{"formula": "In2ZrBr6", "sg": "P-31m, No. 162", "case": "at 3 GPa", "xc": "r2SCAN+rVV10", "mean atomic volume [Å³ per atom]": 30.5}
{"formula": "Sc2HfZr3Zn6", "sg": "I4mm, No. 107", "case": "+2% biaxial strain in the (001) plane, other dimensions held", "xc": "HISS", "N(E) within ~0.4 eV of E_F [states/eV per atom]": 0.482}
{"formula": "InSn2", "sg": "I4/mmm, No. 139", "xc": "vdW-DF3-opt1", "mean atomic volume [Å³ per atom]": 27.1}
{"formula": "Zr3VC3N", "sg": "R3m, No. 160", "xc": "SG4", "mean atomic volume [Å³ per atom]": 11.5}
{"formula": "Ti4MnPd3", "sg": "P4/mmm, No. 123", "xc": "DFT (r2SCAN)", "D_calc [g/cm³]": 7.910, "mean NN distance [Å]": 2.668, "a-axis length [Å]": 2.915, "lattice parameter c [Å]": 13.97, "average Pd-site bond length (14 nearest neighbors) [Å]": 2.925}
{"formula": "CdCoO2", "sg": "P4/mmm, No. 123", "xc": "DFT (PBEsol)", "c12 [GPa]": 169.6, "c13 [GPa]": 129.6, "c33 [GPa]": 205.9, "c44 [GPa]": 37.53, "maximum site-projected spin moment [Bohr magnetons]": 2.590, "Hill-averaged Poisson ratio": 0.394}
{"formula": "Ag3CrH6", "sg": "C2/m", "xc": "DFT (LDA)", "maximum site-projected spin moment [Bohr magnetons]": 2.564}
{"formula": "SnPt3Te8", "sg": "P-3m1, No. 164", "case": "+1% biaxial strain in the (0001) plane", "xc": "r2SCAN+D3(BJ)", "N(E) within ~0.4 eV of E_F [states/eV per atom]": 0.356, "ΔE vs. the undeformed cell [meV per atom]": 2.380, "direction-averaged in-plane stress σ_ip (positive for tension) [GPa]": 1.435}